Simulation summary

Crystal	Case	Theory	Remark	Result
amorphous In-Ga-Zn oxide (In:Ga:Zn = 1:1:2)	Ga atom (neighbours O at 1.82, 1.83 and 1.84 Å; nearest metal Zn at 2.82 Å; 1.81 Å from the defect) with the most spin in its sphere at an O vacancy with one H 3.4 Å away (charge 0; as H on metal; the missing O was bonded to 1 Ga and 3 Zn; the metals nearest to the vacant site are Zn at 1.8 Å, Ga at 1.8 Å, Zn at 2.9 Å, Zn at 3.4 Å and Zn at 3.4 Å)	r2SCAN	not checked against measurements; a learned potential made the glass; this method's Ga and In couplings were 30 to 70% too small in two measured radicals; the isotropic part lacks core polarization; this form is never the stable one in HSE06	⁶⁹Ga isotropic HFC constant 914 MHz; principal hyperfine parameter Aii(⁶⁹Ga), smallest by absolute value 855 MHz; intermediate-magnitude principal component of the gallium-69 hyperfine interaction 859 MHz; ⁶⁹Ga hyperfine tensor eigenvalue of greatest magnitude 1028 MHz
amorphous In-Ga mixed oxide with a molar In-to-Ga ratio of 1:5	Ga atom (neighbours O at 1.82, 1.85, 1.91 and 2.04 Å; nearest metal Ga at 2.98 Å; 4.96 Å from the defect) at an O vacancy holding one H (charge 0; as H on metal; the missing O was bonded to 3 Ga; nearest metals Ga at 1.9 Å, Ga at 1.9 Å, Ga at 2.5 Å, Ga at 3.3 Å and Ga at 3.5 Å)	LAK on r²SCAN geometries	not checked against measurements; a learned potential made the glass; the isotropic part lacks core polarization; this form is never the stable one in HSE06	⁶⁹Ga isotropic HFC constant 210 MHz; principal hyperfine parameter Aii(⁶⁹Ga), smallest by absolute value 185 MHz; intermediate-magnitude principal component of the gallium-69 hyperfine interaction 187 MHz; ⁶⁹Ga hyperfine tensor eigenvalue of greatest magnitude 258 MHz
a-InGaZnO (In:Ga:Zn = 3:2:1)	metal with the most spin at an O vacancy holding one H (charge 0; with one electron trapped on metals)	HSE06 on r²SCAN geometries	not checked against measurements; a learned potential made the glass; this method's Ga and In couplings were 30 to 70% too small in two measured radicals; the isotropic part lacks core polarization; such forms are almost never the stable ones; some sites may ionize in a larger cell; some sites have a separate and much higher structure than the next lower charge's	⟨A_iso(⁶⁹Ga)⟩ over 6 sites where that is Ga 2009 MHz; minimum ⁶⁹Ga A_iso over 6 sites where that is Ga 1209 MHz; maximum isotropic ⁶⁹Ga HFC over 6 sites where that is Ga 3152 MHz; site-to-site 1σ variation in the isotropic hyperfine coupling of ⁶⁹Ga over the 6 sites where that is Ga 754 MHz
a-InGaZnO (In:Ga:Zn = 1:2:1)	Ga atom (neighbours O at 1.83, 1.89 and 1.90 Å; H at 1.58 Å; nearest metal Zn at 3.04 Å; 1.58 Å from the defect) at an O vacancy holding one H (charge 0; as H on metal; the missing O was bonded to 2 Ga and 1 Zn; nearest metals Ga at 1.7 Å, Ga at 1.9 Å, Zn at 2.6 Å, Ga at 3.0 Å and Ga at 3.2 Å)	r2SCAN	not checked against measurements; a learned potential made the glass; it may ionize in a larger cell; this method's Ga and In couplings were 30 to 70% too small in two measured radicals; the isotropic part lacks core polarization; this form is never the stable one in HSE06	⁶⁹Ga isotropic HFC constant 574 MHz; principal hyperfine parameter Aii(⁶⁹Ga), smallest by absolute value 555 MHz; intermediate-magnitude principal component of the gallium-69 hyperfine interaction 556 MHz; ⁶⁹Ga hyperfine tensor eigenvalue of greatest magnitude 611 MHz